anatase TiO<sub>2</sub> co-doped with 3 Sb and 1 Li on Ti sites per 16 formula units (lowest arrangement found, stress-free, space group C2, the ideal anatase cell's axes a ≤ b) was studied in PBEsol on r2SCAN+rVV10 geometries (remark: not checked against measurements), where its mean Born effective charge of Ti along a equals 5.81 e, its mean Born effective charge of Ti along b equals 5.81 e, its mean Born effective charge of Ti along c equals 5.35 e, its mean Born effective charge of Sb along a equals 5.98 e, its mean Born effective charge of Sb along b equals 5.98 e and its mean Born effective charge of Sb along c equals 4.99 e.
Within PBEsol on r2SCAN+rVV10 geometries, a rutile TiO<sub>2</sub> supercell (16 formula units) with 2 Y and 1 W substituting for Ti atoms (lowest arrangement found, stress-free, space group P1, the ideal rutile cell's axes a ≤ b) (remark: not checked against measurements; the rutile cell can't hold a distortion that may lower it) is found to have a mean Born effective charge of Ti along a of 5.95 e, a mean Born effective charge of Ti along b of 6.00 e, a mean Born effective charge of Ti along c of 6.90 e, a mean Born effective charge of Y along a of 4.16 e, a mean Born effective charge of Y along b of 4.16 e and a mean Born effective charge of Y along c of 5.11 e.